Calculations on the band of the rock of CH3 bonded to N (mixed with the rock of CH3 bonded to C; N-C stretch of CH2 bonded to C and N; the higher in wavenumber of 2 such; 6 modes per cell) at the reacting site after the step Hf(NEtMe)4 → Hf(NEtMe)3* + NEtMe* on bare p(2x2) Ge(100) slab with buckled Ge–Ge dimers (computational cell 1.3 nm² in area) with r2SCAN+rVV10 (remark: the product may have lower forms) yield an intensity-weighted band centre (harmonic) of 1170 cm^-1 and a harmonic frequency with H replaced by D of 1075 cm^-1. With r2SCAN on HSE06 geometries, we obtain for a Mg-for-Al substitution paired with a C-for-Al substitution in alpha-Al2O3 (#167) (charge +3, spin 3/2, about C1 symmetry, nucleus: O with 3 Al at 1.86 to 2.00 Å, 2.77 Å from the atom with the most spin) (remark: the ground state is unsure; in a test radical the isotropic part was over 25% off the all-electron value) an isotropic hyperfine parameter a for ¹⁷O of -29.2 MHz and an axial component of the ¹⁷O hyperfine tensor, (A∥ − A_iso)/2 of -33.2 MHz. With harmonic transition-state theory on optB88-vdW//rev-vdW-DF2, we obtain for the reaction CH3CH2OH* → CH3CHOH* + H* on Rh(111) precovered with 3.0 CH2CHCH2 per nm² (1.01 nm² cell) (remark: the same calculation in rev-vdW-DF2 missed its lab check on clean surfaces' barriers; any barrier to entering the layer is left out) a decadic logarithm of the reactive sticking coefficient at 300 °C in the absence of blocking by the layer of -4.2. Calculations on an O atom (bonded to 3 In and 1 Zn; 3.22 Å from the defect) at interstitial H (charge -1; as H on metal; nearest metals In at 1.9 Å, Zn at 2.0 Å, In at 2.2 Å, In at 3.2 Å and In at 3.2 Å) in amorphous In-Zn-O with In:Zn = 1:2 with LAK on r2SCAN geometries (remark: such values missed their lab check; a learned potential made the glass; usually not the lowest form at this charge) yield a ¹⁷O QCC (C_Q) of 1.37 MHz. With r2SCAN with a full core hole, we obtain for an O atom (neighbours Ga at 1.87 Å (which has 4 O), In at 2.00 Å (4 O), In at 2.25 Å (5 O); 2.16 Å from the defect) at an O vacancy (charge +2; the missing O was bonded to 3 In and 1 Ga; nearest metals In at 2.3 Å, Ga at 2.4 Å, In at 2.6 Å, In at 2.8 Å and In at 3.8 Å) in amorphous In-Ga-O with In:Ga = 1:1 (1 eV broadening, energies calibrated against the measured ZnO peak) (remark: such values missed their lab check; a learned potential made the glass) an O K-edge XANES peak energy (peak 5 of 5) of 546.4 eV. With HSE06 on r2SCAN geometries, we obtain for an O atom (of a hydroxyl; neighbours Zn at 2.01 Å (which has 4 O), Zn at 2.09 Å (4 O), In at 2.24 Å (5 O); H at 0.988 Å; 0.99 Å from the defect) at two interstitial H from a split H2 (charge 0; as one H on metal and a hydroxyl; the metals nearest to either H are Zn at 1.6 Å, Zn at 2.4 Å, Zn at 2.5 Å, In at 2.6 Å and In at 2.7 Å) in amorphous In-Zn-O with In:Zn = 1:5 (remark: such values missed their lab check; a learned potential made the glass; includes a lasting rearrangement of the glass) a ¹⁷O QCC (C_Q) of -4.40 MHz and a quadrupolar asymmetry parameter η_Q of 0.59. With harmonic transition-state theory on r2SCAN+rVV10//rev-vdW-DF2, we obtain for the reaction SiH4* → SiH3* + H* on Si-terminated tetragonal WSi2(112) precovered with 8.0 Cl per nm² (1.24 nm² cell) (remark: the same calculation in rev-vdW-DF2 missed its lab check on clean surfaces' barriers; the surface itself rearranges; the layer rearranges into a lower form than its reference; the layer has a lower arrangement that the search missed; counts from the reactant's rearranged layer; may include a further rebuilding of the surface) a log10 of the forward rate constant in s⁻¹ at 200 °C of -5.8, a log10 of the forward rate constant in s⁻¹ at 300 °C of -2.9 and a log10 of the forward rate constant in s⁻¹ at 400 °C of -0.8. Calculations on B at the coincidence-site-lattice (CSL) interface of Cu(111) and trigonal Ta2N(0001) with Ta termination (one solute atom per 0.72 nm², with Ta2N strained -1.2% and -1.2% to fit a 13:9 surface-cell match at 13.9° rotation) with DFT-PBEsol (remark: the same calculation in r2SCAN missed its lab check; an idealized interface, with no sites tried inside the Ta2N; the conductor would break within itself first) yield a solute-induced change in the work of separation per solute atom in the Rice-Wang model, solute on the Ta2N side after fracture (negative = embrittling) of 0.26 eV. With HISS + transition-state theory with a kT/h prefactor, we obtain for a singly coordinated O with a dangling bond, bonded to one Si, near the SiO2/Si(001) interface, interface model 3 (5.3 Å into the amorphous SiO2 from interface 1, total charge 0, reaction: O-H + H′2 → O-H′ + HH′) (remark: one path at one site in one model; the same calculation in HSE06 missed its lab check) a log10 k_f (k_f in s⁻¹, ZPE-corrected) at 125 °C of -24.7 and a log10 k_f (k_f in s⁻¹, ZPE-corrected) at 400 °C of -9.1. With DFT (r2SCAN), we obtain for cleavage through a sheet of Nb on Ru sites in the (0001) plane of Ru (P63/mmc) (3.95 Nb per nm² or 1 per 4 primitive cells of the plane, neutral cell, cut between atomic planes 2.13 Å apart) a rigid decohesion energy at an opening of 2.2 Å of 5.294 J/m2 and a decohesion energy for complete rigid separation of 5.817 J/m2. With optB88-vdW//rev-vdW-DF2, we obtain for the formation of Al(CH3)2* and H* from AlH(CH3)2* on the Al/Sc-terminated Al3Sc(111) slab with Cl preadsorbed at an areal density of 8.6 nm⁻² (slab area 1.16 × 10⁻¹⁴ cm² per cell) (remark: the same calculation in rev-vdW-DF2 missed its lab check on clean surfaces' barriers; the saddle has no imaginary mode on a rigid slab; the layer rearranges into a higher form than its reference, and a lower one may exist) a reaction barrier measured from the adsorbed reactant of 0.06 eV. Calculations on the gas-phase dissociation BMe2(dmae)⁺ (in loosely held pieces) → BMe2 + dmae⁺ (rearranged) (dmae: 2-dimethylaminoethoxo) with ωB97M-V//ωB97X-D3(BJ) (remark: not checked against measurements) yield a D(0 K) of 3.00 eV. Calculations on an O atom (bonded to 3 In and 1 Ga; 2.83 Å from the defect) at an O vacancy (charge +2; the missing O was bonded to 2 In, 1 Ga and 1 Zn; nearest metals Ga at 1.6 Å, Zn at 2.1 Å, In at 2.6 Å, In at 2.8 Å and Zn at 3.4 Å) in amorphous indium gallium zinc oxide with an atomic ratio of In:Ga:Zn = 2:1:2 with LAK on r2SCAN geometries (remark: such values missed their lab check; a learned potential made the glass) yield a ¹⁷O QCC (C_Q) of -0.86 MHz. With r2SCAN molecular dynamics, we obtain for one impact of a neutral 25 eV O atom on clean β-Si3N4 (0001) surface after reconstruction (normal incidence, impact parameters 1.78 Å to N (0.8 Å deep) and 0.46 Å to Si (1.9 Å deep), slab at 0 K, depth measured from the topmost host atom, positive inward) (remark: one trajectory, not a mean) a ΔE_pot(t = 24.7 fs) of 8.53 eV, a ΔE_pot(t = 32.2 fs) of 9.64 eV, a ΔE_pot(t = 48.3 fs) of 14.12 eV, a ΔE_pot(t = 71.8 fs) of 13.01 eV, a ΔE_pot(t = 122.4 fs) of 8.48 eV and a ΔE_pot(t = 185.6 fs) of 6.07 eV. Calculations on the reaction Si2H6(g) → SiH3* + SiH3* (dissociative adsorption; SiH3 goes to the Ga atom and SiH3 to the N atom) at two bonded surface atoms (bare Ga and bare N) on bare GaN(10-10) surface (slab model with a 1.32 nm² lateral cell) with r2SCAN+rVV10 yield a Si-Ga internuclear distance across the new bond in the optimized product structure of 2.40 Å and a Si-N internuclear distance across the new bond in the optimized product structure of 1.73 Å. Calculations on a Zn atom (bonded to 4 O; 2.96 Å from the defect) at interstitial H (charge -1; as a hydroxyl; nearest metals Zn at 2.5 Å, Zn at 2.6 Å, Zn at 3.0 Å, Ga at 3.0 Å and Zn at 3.2 Å) in amorphous Ga-Zn oxide (Ga:Zn = 1:1) with DFT (r2SCAN) (remark: such values missed their lab check; a learned potential made the glass; metals trap two of the electrons) yield a ⁶⁷Zn C_Q of 11.5 MHz and a quadrupolar asymmetry parameter η_Q of 0.78. With finite-field PBEsol, we obtain for those unreacted O-H bonds that were held in place (4 per cell) around the step O-H* + HfCp(NMe2)3 → O-Hf(C5H5)(NMe2)2* + HNMe2 on α-cristobalite SiO2(101) surface with 4.9 single silanol groups per nm² (computational cell 1.6 nm² in area) (remark: not checked against measurements; each bond is taken as a local mode) a total infrared stretching intensity before the reaction step, polarised perpendicular to the surface of 24 km/mol. Calculations on a bilayer of α-In2Se3-type In2Te3 (fourfold side down) in AbBcA BaAcB stacking (stacking notation starts at the bottom, capitals mark anions) with DFT (LDA) (remark: not checked against measurements; rough, as the gap is nearly or fully closed; a layer's own planes slip at some shifts, so it may keep its form only by symmetry) yield a vertical distance between the nearest atomic planes of adjacent layers of 3.005 Å, an electrostatic potential jump from the vacuum below to the vacuum above of -1474.8 mV, an interlayer shear mode (SM) frequency for rigid layers of 12.3 cm^-1 and a LB mode frequency (rigid-layer approximation) of 20.6 cm^-1. Calculations on an I atom (bonded to Ta of the surface; one of 2 alike) of reacted SiI4 (split into I2Si (on Ta) and 2 × I (on Ta)) on bare cubic TaN(100), distorted (coverage 0.65 per nm²) with RPBE ΔSCF on r2SCAN+rVV10 geometries (remark: its lab check passed, but had no case like this; the thin slab distorts; the surface is metastable, as it has a lower form; the slab is probably too thin, so it may be 0.4 eV off; other products may be lower) yield an I 3d5/2 binding energy (referenced to the Fermi level, calibrated to one measured line) of 619.35 eV. Calculations on gaseous GaMe(Me-amd) (name: (N,N'-dimethylacetamidinato)(methyl)gallium) with binary-encounter-Bethe (BEB) theory on G0W0 levels//ωB97X-D3(BJ) (remark: this method missed its lab check) yield a total electron-impact ionization cross section at the peak of 22.6 Å². Calculations on the surface step [Al(C2H5)2(acac)]_ads → [Al(C2H5)2]_ads + [acac]_ads on the Al/Ru-terminated (110) facet of RuAl (acac: acetylacetonate) with RPBE//rev-vdW-DF2 yield an E_TS relative to the gas-phase reactant of 0.77 eV. Calculations on an In dangling bond (backed by two P and one O) near the interface of Al2O3 on In-terminated InP(001) (0.4 Å into the InP from interface 2, the lower cation-terminated (001) face of InP against Al2O3, total charge 0, reaction: In-H + H2O → In-OH + H2) with RPBE + transition-state theory with a kT/h prefactor (remark: one path at one site in one model; an end point may not be fully relaxed; not checked against measurements) yield a decadic logarithm of the ZPVE-corrected rate constant of the reverse reaction in s⁻¹ at 125 °C of -3.8 and a decadic logarithm of the ZPVE-corrected rate constant of the reverse reaction in s⁻¹ at 400 °C of 3.2. Calculations on a Zn atom (bonded to 4 O; 2.87 Å from the defect) at interstitial H (charge -1; as a hydroxyl; nearest metals Zn at 2.3 Å, Zn at 2.5 Å, Zn at 2.5 Å, Zn at 2.6 Å and Zn at 2.9 Å) in amorphous indium gallium zinc oxide with an atomic ratio of In:Ga:Zn = 1:1:4 with DFT (r2SCAN) (remark: not checked against measurements; a learned potential made the glass; metals trap two of the electrons, and in HSE06 such forms are almost never as stable as charge +1; includes a lasting rearrangement of the glass; without the cell's charged background, about 0.2 eV higher per unit of positive charge; with the core hole its sign may differ) yield an initial-state zinc 1s core-electron binding energy minus its mean value in the film without defects of 0.00 eV and an initial-state chemical shift of the Zn 1s XPS binding energy from the same atom's defect-free value of -0.10 eV. Calculations on an O atom (bonded to 3 In; 3.49 Å from the defect) at an O vacancy (charge 0; the missing O was bonded to 2 In and 1 Ga; nearest metals In at 1.9 Å, In at 2.1 Å, Ga at 2.2 Å, In at 3.6 Å and In at 3.6 Å) in amorphous In-Ga-O with In:Ga = 2:1 with LAK on r2SCAN geometries (remark: such values missed their lab check; a learned potential made the glass; it may ionize in a larger cell) yield a ¹⁷O QCC (C_Q) of 5.46 MHz. With r2SCAN+rVV10, we obtain for wurtzite-type GaN with beryllium substituted on 16.7% and germanium on 16.7% of the cation sites (no applied stress, one quasirandom Ga32Be8Ge8N48 supercell, single-domain homogeneous reversal by way of the h-BN-type structure) (remark: not checked against measurements) a polarisation switching barrier of 469.7 meV per formula unit, an energy of the polarization-reversed state with respect to the starting state, for a fixed dopant arrangement of 1.5 meV per formula unit and a P_s = ΔP/2 along the c axis of 140.0 μC/cm2. With rev-vdW-DF2//r2SCAN+rVV10, we obtain for the etch step CCl4(g) → CCl3 (on 1 Sr) + Cl (on 2 Sr), where the CCl3 is held only through its Cl, with no bond from its C to the surface (CCl4 breaking its C-Cl bond) on bare tetragonal SrTiO3(001), SrO-ended (1.21 nm² cell) (remark: not checked against measurements) a pre-reaction adsorption energy, negative for a bound state of -0.65 eV and an E_product − E_reactants for the same dissociation (reactants separated, product the lowest in energy found and possibly bonded otherwise than written) of 0.07 eV. Calculations on a C atom (bonded to 2 F and 2 C; one of 4 alike) of intact adsorbed octafluorocyclobutane on hydroxylated monoclinic ZrO2(-111), with 4.5 bridging OH per nm² (coverage 0.75 per nm²) with r2SCAN ΔSCF on r2SCAN+rVV10 geometries (remark: not checked against measurements) yield a core-level C 1s binding-energy shift (relative to C bonded to 2 F and 2 C in gaseous C4F8) of -0.57 eV, an initial-state part of the C 1s shift (relative to C bonded to 2 F and 2 C in gaseous C4F8) of 0.33 eV and a final-state (screening) part of the C 1s shift (relative to C bonded to 2 F and 2 C in gaseous C4F8) of -0.90 eV. Calculations on an O atom (neighbours Ga at 1.84 Å (which has 4 O), Zn at 1.97 Å (4 O), In at 2.08 Å (6 O)) in a-InGaZnO4 (cooling rate 270 K/ps) (no defects, quench #6, broadening = 1 eV, energy calibrated to expt. ZnO peak) with r2SCAN with half a core hole (remark: not checked against measurements; a learned potential made the glass) yield an oxygen K-edge photoabsorption cross section at peak 1 of 3 of 1.06 Mb, an oxygen K-edge photoabsorption cross section at peak 2 of 3 of 0.74 Mb and an O K-edge absorption cross section at the 3rd of 3 peaks of 0.74 Mb. With DLPNO-CCSD(T)/CBS//B3LYP-D4 plus ωB97M-V/SMD solvation, we obtain for the Si–O bond-breaking reaction between the F⁻ ion and SiH3-OH under aqueous conditions (associative pathway, 3 additional explicit waters, etchant concentration 1 mol/L) (remark: this method missed its lab check; rough, as its top isn't a saddle) a log10 k (Eyring, per bond, k in s⁻¹, 25 °C, 1 M etchant) of -1.7. Calculations on a Ga vacancy defect in GaSb-I (total spin moment of 1 μB in the -2 charge state and 0 μB in the -3 charge state) with DD-r2SCAN (remark: depends on the cell's size) yield a mass-weighted displacement ΔQ between charge states -2 and -3 of 2.27 amu^½ Å and a maximum atomic displacement between charge states -2 and -3 of 0.09 Å. Calculations on C_Se + V_Se (same atomic plane) in a free-standing 2H-MoSe2 ML with rev-vdW-DF2 (remark: such values missed their lab check) yield a (+/0) defect level above the top of the valence band of -0.27 eV, a (+/0) defect level below the bottom of the conduction band of 1.76 eV, an absolute (+1/0) transition level (vacuum level = 0) of -5.80 eV, a (0/−) defect level above the top of the valence band of 0.98 eV, a (0/−) defect level below the bottom of the conduction band of 0.52 eV and an absolute (0/-1) transition level (vacuum level = 0) of -4.56 eV. With optB88-vdW//rev-vdW-DF2, we obtain for the reaction IrCp(CO)2* + O* → Ir(cyclo[CCHCHCHCH])(CO)2* + OH* on Ir(100) (remark: this method puts whole depositions too far uphill; an adsorbate's ring lies on the surface, and has nearly left its metal) a reaction energy relative to isolated adsorbed species, without coadsorbate interactions of -0.59 eV.